Relaxed structures from a DFT study of the reaction BH2* → BH* + H* (decomposition of an adsorbed fragment; the group's H moves to a surface Ge atom that is two bonds from its site, and its B atom bonds to a surface Ge atom that is bonded to its site) at the two atoms of one dimer (Ge-BH2 and Ge-H) on otherwise clean Ge(001)-2×1, strained by −3.0% in its plane

They can include metastable forms and reference structures, such as a clean host or a free molecule. Learned potentials proposed many of the starting structures, and made any amorphous part.

A slab (BGe112H37), relaxed in r2SCAN+rVV10 with the first 64 atoms held:
150
Lattice="15.5209 0 0 0 15.5209 0 0 0 25" pbc="T T F"
H 1.94 0.792 6
H 5.82 0.792 6
H 9.701 0.792 6
H 13.581 0.792 6
H 1.94 3.088 6
H 5.82 3.088 6
H 9.701 3.088 6
H 13.581 3.088 6
H 1.94 4.672 6
H 5.82 4.672 6
H 9.701 4.672 6
H 13.581 4.672 6
H 1.94 6.968 6
H 5.82 6.968 6
H 9.701 6.968 6
H 13.581 6.968 6
H 1.94 8.552 6
H 5.82 8.552 6
H 9.701 8.552 6
H 13.581 8.552 6
H 1.94 10.849 6
H 5.82 10.849 6
H 9.701 10.849 6
H 13.581 10.849 6
H 1.94 12.433 6
H 5.82 12.433 6
H 9.701 12.433 6
H 13.581 12.433 6
H 1.94 14.729 6
H 5.82 14.729 6
H 9.701 14.729 6
H 13.581 14.729 6
Ge 1.94 1.94 7.026
Ge 5.82 1.94 7.026
Ge 9.701 1.94 7.026
Ge 13.581 1.94 7.026
Ge 1.94 5.82 7.026
Ge 5.82 5.82 7.026
Ge 9.701 5.82 7.026
Ge 13.581 5.82 7.026
Ge 1.94 9.701 7.026
Ge 5.82 9.701 7.026
Ge 9.701 9.701 7.026
Ge 13.581 9.701 7.026
Ge 1.94 13.581 7.026
Ge 5.82 13.581 7.026
Ge 9.701 13.581 7.026
Ge 13.581 13.581 7.026
Ge 0 1.94 8.47
Ge 3.88 1.94 8.47
Ge 7.76 1.94 8.47
Ge 11.641 1.94 8.47
Ge 0 5.82 8.47
Ge 3.88 5.82 8.47
Ge 7.76 5.82 8.47
Ge 11.641 5.82 8.47
Ge 0 9.701 8.47
Ge 3.88 9.701 8.47
Ge 7.76 9.701 8.47
Ge 11.641 9.701 8.47
Ge 0 13.581 8.47
Ge 3.88 13.581 8.47
Ge 7.76 13.581 8.47
Ge 11.641 13.581 8.47
Ge 3.901 -0.001 9.909
Ge 7.706 0.002 9.915
Ge 11.656 0.003 9.906
Ge 15.467 0.002 9.913
Ge 3.926 3.877 9.906
Ge 7.76 3.881 9.912
Ge 11.685 3.881 9.924
Ge 15.503 3.879 9.905
Ge 3.893 7.76 9.905
Ge 7.704 7.761 9.907
Ge 11.673 7.76 9.901
Ge 15.467 7.76 9.912
Ge 3.93 11.643 9.909
Ge 7.754 11.638 9.912
Ge 11.675 11.637 9.919
Ge 15.508 11.643 9.904
Ge 9.69 7.766 11.244
Ge 1.923 -0.001 11.273
Ge 1.956 3.883 11.273
Ge 9.719 3.91 11.317
Ge 1.92 7.761 11.275
Ge 1.958 11.642 11.276
Ge 9.713 11.607 11.311
Ge 9.683 15.516 11.275
Ge 13.553 0.009 11.431
Ge 5.844 3.863 11.408
Ge 13.608 3.876 11.433
Ge 5.792 7.766 11.425
Ge 13.563 7.755 11.438
Ge 13.604 11.646 11.415
Ge 5.843 11.655 11.418
Ge 5.796 15.513 11.442
Ge 1.941 1.941 12.692
Ge 9.698 1.938 12.71
Ge 1.94 5.821 12.702
Ge 9.738 5.88 12.714
Ge 9.7 9.641 12.716
Ge 1.938 9.7 12.701
Ge 1.94 13.582 12.701
Ge 9.663 13.579 12.684
Ge 5.819 1.941 12.917
Ge 13.582 1.94 12.93
Ge 5.786 5.8 12.872
Ge 13.582 5.805 12.919
Ge 5.802 9.717 12.89
Ge 13.598 9.719 12.898
Ge 5.835 13.577 12.93
Ge 13.597 13.584 12.902
Ge 7.81 5.846 14.212
Ge 7.821 9.681 14.235
Ge 11.575 9.679 14.238
Ge 11.562 13.56 14.244
Ge 0.077 1.803 14.306
Ge 7.818 1.784 14.32
Ge 3.812 2.08 14.297
Ge 11.572 2.087 14.324
Ge 3.816 5.68 14.303
Ge 11.567 5.743 14.295
Ge 0.065 5.959 14.306
Ge 0.066 9.56 14.305
Ge 3.815 9.843 14.298
Ge 3.819 13.437 14.299
Ge 0.07 13.72 14.31
Ge 7.856 13.671 14.301
Ge 8.779 3.835 15.143
Ge 0.987 3.884 15.12
Ge 2.918 7.763 15.118
Ge 0.978 11.638 15.122
Ge 2.916 15.517 15.116
Ge 10.595 0.047 15.157
Ge 8.418 11.647 15.517
Ge 10.903 11.618 15.535
Ge 11.481 7.748 15.694
Ge 7.955 7.76 15.71
Ge 0.552 0.002 15.975
Ge 3.356 3.877 15.973
Ge 11.147 3.922 15.958
Ge 0.544 7.759 15.976
Ge 3.348 11.641 15.972
Ge 8.224 15.486 15.979
H 6.691 7.713 16.586
H 12.737 7.738 16.583
B 9.725 7.598 16.689
H 7.884 11.613 16.958
H 11.493 11.639 16.954
H 9.716 7.312 17.848

A slab (BGe112H35), relaxed in r2SCAN+rVV10 with the first 64 atoms held:
148
Lattice="15.5209 0 0 0 15.5209 0 0 0 25" pbc="T T F"
H 1.94 0.792 6
H 5.82 0.792 6
H 9.701 0.792 6
H 13.581 0.792 6
H 1.94 3.088 6
H 5.82 3.088 6
H 9.701 3.088 6
H 13.581 3.088 6
H 1.94 4.672 6
H 5.82 4.672 6
H 9.701 4.672 6
H 13.581 4.672 6
H 1.94 6.968 6
H 5.82 6.968 6
H 9.701 6.968 6
H 13.581 6.968 6
H 1.94 8.552 6
H 5.82 8.552 6
H 9.701 8.552 6
H 13.581 8.552 6
H 1.94 10.849 6
H 5.82 10.849 6
H 9.701 10.849 6
H 13.581 10.849 6
H 1.94 12.433 6
H 5.82 12.433 6
H 9.701 12.433 6
H 13.581 12.433 6
H 1.94 14.729 6
H 5.82 14.729 6
H 9.701 14.729 6
H 13.581 14.729 6
Ge 1.94 1.94 7.026
Ge 5.82 1.94 7.026
Ge 9.701 1.94 7.026
Ge 13.581 1.94 7.026
Ge 1.94 5.82 7.026
Ge 5.82 5.82 7.026
Ge 9.701 5.82 7.026
Ge 13.581 5.82 7.026
Ge 1.94 9.701 7.026
Ge 5.82 9.701 7.026
Ge 9.701 9.701 7.026
Ge 13.581 9.701 7.026
Ge 1.94 13.581 7.026
Ge 5.82 13.581 7.026
Ge 9.701 13.581 7.026
Ge 13.581 13.581 7.026
Ge 0 1.94 8.47
Ge 3.88 1.94 8.47
Ge 7.76 1.94 8.47
Ge 11.641 1.94 8.47
Ge 0 5.82 8.47
Ge 3.88 5.82 8.47
Ge 7.76 5.82 8.47
Ge 11.641 5.82 8.47
Ge 0 9.701 8.47
Ge 3.88 9.701 8.47
Ge 7.76 9.701 8.47
Ge 11.641 9.701 8.47
Ge 0 13.581 8.47
Ge 3.88 13.581 8.47
Ge 7.76 13.581 8.47
Ge 11.641 13.581 8.47
Ge 3.902 0 9.909
Ge 7.706 0.001 9.915
Ge 11.656 0.001 9.905
Ge 15.47 0.001 9.911
Ge 3.926 3.876 9.906
Ge 7.758 3.881 9.912
Ge 11.683 3.883 9.924
Ge 15.505 3.879 9.903
Ge 3.892 7.76 9.905
Ge 7.706 7.761 9.91
Ge 11.665 7.76 9.908
Ge 15.465 7.76 9.912
Ge 3.933 11.644 9.909
Ge 7.755 11.639 9.913
Ge 11.679 11.637 9.919
Ge 15.512 11.643 9.902
Ge 1.924 0 11.271
Ge 1.956 3.883 11.275
Ge 9.716 3.909 11.317
Ge 1.919 7.761 11.274
Ge 9.684 7.759 11.265
Ge 1.961 11.643 11.276
Ge 9.716 11.609 11.312
Ge 9.686 15.513 11.275
Ge 13.555 0.007 11.425
Ge 5.843 3.858 11.407
Ge 13.61 3.875 11.426
Ge 5.791 7.763 11.425
Ge 13.559 7.756 11.44
Ge 13.609 11.647 11.412
Ge 5.845 11.658 11.421
Ge 5.795 15.517 11.442
Ge 1.941 1.94 12.694
Ge 9.699 1.936 12.704
Ge 1.935 5.822 12.702
Ge 9.737 5.869 12.734
Ge 9.709 9.65 12.731
Ge 1.94 9.7 12.699
Ge 1.939 13.584 12.7
Ge 9.655 13.574 12.692
Ge 5.823 1.94 12.924
Ge 13.584 1.939 12.918
Ge 5.781 5.795 12.869
Ge 13.583 5.802 12.914
Ge 5.804 9.715 12.89
Ge 13.602 9.724 12.896
Ge 5.832 13.583 12.933
Ge 13.597 13.584 12.896
Ge 7.785 5.838 14.244
Ge 11.571 13.546 14.247
Ge 0.071 1.802 14.301
Ge 7.829 1.787 14.32
Ge 3.81 2.077 14.301
Ge 11.577 2.088 14.307
Ge 3.813 5.676 14.301
Ge 11.576 5.738 14.303
Ge 0.062 5.959 14.306
Ge 0.068 9.56 14.302
Ge 7.81 9.692 14.253
Ge 11.595 9.699 14.258
Ge 3.816 9.844 14.296
Ge 3.815 13.441 14.302
Ge 0.067 13.72 14.305
Ge 7.848 13.686 14.308
Ge 10.615 0.045 15.142
Ge 0.979 3.882 15.119
Ge 2.92 7.762 15.114
Ge 0.976 11.639 15.12
Ge 2.902 15.517 15.12
Ge 8.794 3.834 15.15
Ge 8.401 11.663 15.529
Ge 10.907 11.628 15.582
Ge 7.993 7.756 15.699
Ge 11.521 7.762 15.686
Ge 0.532 0.003 15.974
Ge 3.348 3.876 15.974
Ge 11.166 3.907 15.958
Ge 0.543 7.76 15.974
Ge 3.346 11.641 15.971
Ge 8.247 15.495 15.982
B 9.753 7.322 16.577
H 12.765 7.712 16.597
H 7.847 11.629 16.962
H 9.771 6.592 17.523

A slab (BGe112H35), relaxed in r2SCAN+rVV10 with the first 64 atoms held:
148
Lattice="15.5209 0 0 0 15.5209 0 0 0 25" pbc="T T F"
H 1.94 0.792 6
H 5.82 0.792 6
H 9.701 0.792 6
H 13.581 0.792 6
H 1.94 3.088 6
H 5.82 3.088 6
H 9.701 3.088 6
H 13.581 3.088 6
H 1.94 4.672 6
H 5.82 4.672 6
H 9.701 4.672 6
H 13.581 4.672 6
H 1.94 6.969 6
H 5.82 6.969 6
H 9.701 6.969 6
H 13.581 6.969 6
H 1.94 8.552 6
H 5.82 8.552 6
H 9.701 8.552 6
H 13.581 8.552 6
H 1.94 10.849 6
H 5.82 10.849 6
H 9.701 10.849 6
H 13.581 10.849 6
H 1.94 12.433 6
H 5.82 12.433 6
H 9.701 12.433 6
H 13.581 12.433 6
H 1.94 14.729 6
H 5.82 14.729 6
H 9.701 14.729 6
H 13.581 14.729 6
Ge 1.94 1.94 7.026
Ge 5.82 1.94 7.026
Ge 9.701 1.94 7.026
Ge 13.581 1.94 7.026
Ge 1.94 5.82 7.026
Ge 5.82 5.82 7.026
Ge 9.701 5.82 7.026
Ge 13.581 5.82 7.026
Ge 1.94 9.701 7.026
Ge 5.82 9.701 7.026
Ge 9.701 9.701 7.026
Ge 13.581 9.701 7.026
Ge 1.94 13.581 7.026
Ge 5.82 13.581 7.026
Ge 9.701 13.581 7.026
Ge 13.581 13.581 7.026
Ge 0 1.94 8.47
Ge 3.88 1.94 8.47
Ge 7.761 1.94 8.47
Ge 11.641 1.94 8.47
Ge 0 5.82 8.47
Ge 3.88 5.82 8.47
Ge 7.761 5.82 8.47
Ge 11.641 5.82 8.47
Ge 0 9.701 8.47
Ge 3.88 9.701 8.47
Ge 7.761 9.701 8.47
Ge 11.641 9.701 8.47
Ge 0 13.581 8.47
Ge 3.88 13.581 8.47
Ge 7.761 13.581 8.47
Ge 11.641 13.581 8.47
Ge 7.71 -0.001 9.923
Ge 15.464 0.001 9.913
Ge 3.94 3.884 9.923
Ge 7.745 3.881 9.912
Ge 11.675 3.886 9.931
Ge 15.493 3.881 9.911
Ge 11.668 7.749 9.899
Ge 3.879 7.752 9.892
Ge 7.716 7.76 9.906
Ge 15.47 7.757 9.91
Ge 7.746 11.642 9.901
Ge 11.704 11.649 9.899
Ge 15.514 11.644 9.903
Ge 3.923 11.65 9.899
Ge 3.909 15.517 9.919
Ge 11.639 15.515 9.917
Ge 9.732 11.658 11.249
Ge 1.921 0.003 11.272
Ge 1.953 3.882 11.271
Ge 9.695 3.899 11.314
Ge 9.695 7.723 11.26
Ge 1.921 7.761 11.277
Ge 1.963 11.644 11.277
Ge 9.67 15.488 11.313
Ge 13.547 0.009 11.431
Ge 13.596 3.889 11.447
Ge 5.781 7.742 11.389
Ge 13.564 7.745 11.428
Ge 13.616 11.648 11.417
Ge 5.831 11.671 11.4
Ge 5.861 3.887 11.454
Ge 5.808 15.51 11.464
Ge 9.849 9.693 12.595
Ge 1.937 1.942 12.697
Ge 9.696 1.931 12.707
Ge 1.928 5.819 12.699
Ge 1.982 9.703 12.7
Ge 9.632 13.542 12.742
Ge 1.93 13.586 12.7
Ge 9.675 5.835 12.76
Ge 5.776 9.699 12.809
Ge 5.823 1.943 12.937
Ge 13.57 1.942 12.928
Ge 5.812 5.848 12.935
Ge 13.552 5.821 12.945
Ge 13.656 9.703 12.879
Ge 13.588 13.585 12.905
Ge 5.84 13.562 12.963
Ge 7.894 9.714 13.938
Ge 11.637 9.701 14.208
Ge 0.065 1.809 14.302
Ge 7.839 1.823 14.319
Ge 3.805 2.082 14.307
Ge 11.563 2.1 14.322
Ge 3.8 5.685 14.302
Ge 11.526 5.734 14.323
Ge 0.057 5.968 14.308
Ge 0.109 9.569 14.297
Ge 3.855 9.844 14.313
Ge 3.804 13.445 14.302
Ge 11.56 13.554 14.262
Ge 0.061 13.724 14.311
Ge 7.787 5.995 14.399
Ge 7.833 13.583 14.413
Ge 2.895 0.002 15.124
Ge 0.971 3.889 15.123
Ge 2.918 7.771 15.122
Ge 0.992 11.651 15.124
Ge 10.608 0.05 15.164
Ge 8.761 3.905 15.198
Ge 11.02 7.781 15.517
Ge 10.938 11.59 15.536
Ge 8.553 7.958 15.721
Ge 8.464 11.512 15.672
Ge 0.525 0.01 15.976
Ge 3.34 3.885 15.977
Ge 11.142 3.912 15.986
Ge 0.548 7.771 15.975
Ge 3.362 11.648 15.977
Ge 8.25 15.505 15.995
B 7.573 9.715 16.088
H 6.391 9.689 16.266
H 11.614 7.841 16.935
H 11.581 11.581 16.932

A slab (BGe112H35), relaxed in r2SCAN+rVV10 with the first 64 atoms held:
148
Lattice="15.5209 0 0 0 15.5209 0 0 0 25" pbc="T T F"
H 1.94 0.792 6
H 5.82 0.792 6
H 9.701 0.792 6
H 13.581 0.792 6
H 1.94 3.088 6
H 5.82 3.088 6
H 9.701 3.088 6
H 13.581 3.088 6
H 1.94 4.672 6
H 5.82 4.672 6
H 9.701 4.672 6
H 13.581 4.672 6
H 1.94 6.969 6
H 5.82 6.969 6
H 9.701 6.969 6
H 13.581 6.969 6
H 1.94 8.552 6
H 5.82 8.552 6
H 9.701 8.552 6
H 13.581 8.552 6
H 1.94 10.849 6
H 5.82 10.849 6
H 9.701 10.849 6
H 13.581 10.849 6
H 1.94 12.433 6
H 5.82 12.433 6
H 9.701 12.433 6
H 13.581 12.433 6
H 1.94 14.729 6
H 5.82 14.729 6
H 9.701 14.729 6
H 13.581 14.729 6
Ge 1.94 1.94 7.026
Ge 5.82 1.94 7.026
Ge 9.701 1.94 7.026
Ge 13.581 1.94 7.026
Ge 1.94 5.82 7.026
Ge 5.82 5.82 7.026
Ge 9.701 5.82 7.026
Ge 13.581 5.82 7.026
Ge 1.94 9.701 7.026
Ge 5.82 9.701 7.026
Ge 9.701 9.701 7.026
Ge 13.581 9.701 7.026
Ge 1.94 13.581 7.026
Ge 5.82 13.581 7.026
Ge 9.701 13.581 7.026
Ge 13.581 13.581 7.026
Ge 0 1.94 8.47
Ge 3.88 1.94 8.47
Ge 7.761 1.94 8.47
Ge 11.641 1.94 8.47
Ge 0 5.82 8.47
Ge 3.88 5.82 8.47
Ge 7.761 5.82 8.47
Ge 11.641 5.82 8.47
Ge 0 9.701 8.47
Ge 3.88 9.701 8.47
Ge 7.761 9.701 8.47
Ge 11.641 9.701 8.47
Ge 0 13.581 8.47
Ge 3.88 13.581 8.47
Ge 7.761 13.581 8.47
Ge 11.641 13.581 8.47
Ge 3.89 0 9.906
Ge 7.704 0.001 9.915
Ge 15.46 0.003 9.911
Ge 3.919 3.879 9.911
Ge 7.739 3.879 9.904
Ge 11.675 3.882 9.922
Ge 15.489 3.88 9.908
Ge 3.902 7.763 9.908
Ge 7.72 7.764 9.914
Ge 11.679 7.75 9.895
Ge 15.472 7.762 9.917
Ge 3.944 11.638 9.915
Ge 7.748 11.639 9.908
Ge 11.708 11.648 9.899
Ge 15.514 11.639 9.911
Ge 11.639 15.518 9.91
Ge 1.943 3.88 11.272
Ge 9.695 3.893 11.293
Ge 9.709 7.735 11.252
Ge 1.929 7.762 11.278
Ge 1.97 11.639 11.28
Ge 9.738 11.648 11.25
Ge 1.913 15.519 11.273
Ge 9.668 15.494 11.293
Ge 5.786 0.003 11.432
Ge 13.543 0.012 11.424
Ge 5.837 3.871 11.421
Ge 13.592 3.886 11.44
Ge 5.805 7.784 11.434
Ge 13.561 7.755 11.443
Ge 5.854 11.629 11.443
Ge 13.61 11.638 11.431
Ge 9.886 9.689 12.601
Ge 1.927 1.939 12.696
Ge 9.692 1.932 12.696
Ge 1.913 5.818 12.697
Ge 9.693 5.829 12.722
Ge 1.989 9.699 12.711
Ge 1.92 13.581 12.701
Ge 9.64 13.551 12.713
Ge 5.807 1.943 12.921
Ge 13.563 1.943 12.925
Ge 5.762 5.824 12.88
Ge 13.544 5.817 12.937
Ge 13.614 9.704 12.925
Ge 5.794 13.581 12.909
Ge 13.584 13.589 12.895
Ge 5.861 9.699 12.966
Ge 8.039 9.709 14.089
Ge 11.558 13.576 14.247
Ge 0.055 1.807 14.301
Ge 7.822 1.813 14.296
Ge 3.798 2.09 14.303
Ge 11.555 2.108 14.319
Ge 3.782 5.692 14.295
Ge 11.522 5.723 14.311
Ge 7.751 5.927 14.27
Ge 0.043 5.965 14.305
Ge 0.104 9.566 14.302
Ge 11.599 9.71 14.3
Ge 3.795 13.459 14.298
Ge 0.051 13.722 14.31
Ge 7.788 13.654 14.302
Ge 3.848 9.855 14.351
Ge 2.884 0.013 15.121
Ge 10.593 0.062 15.147
Ge 0.962 3.888 15.119
Ge 2.904 7.775 15.134
Ge 0.983 11.651 15.13
Ge 8.742 3.889 15.154
Ge 10.959 7.724 15.546
Ge 10.869 11.669 15.562
Ge 8.349 11.702 15.722
Ge 8.445 7.731 15.804
Ge 0.514 0.008 15.976
Ge 3.333 3.891 15.973
Ge 11.113 3.916 15.982
Ge 0.533 7.763 15.978
Ge 3.35 11.675 15.992
Ge 8.222 15.495 15.963
B 8.347 9.728 16.24
H 9.421 9.709 16.774
H 11.561 7.763 16.963
H 11.511 11.666 16.961
